DFT results

Calculations on a neutral Al vacancy (V_{Al}) in trigonal AlGaN2 (space group P3m1, #156) (36-atom supercell) with PBE+D4 yield a net spin moment of the cell of 3 μB and a largest spin moment on one atom of 0.731 μB.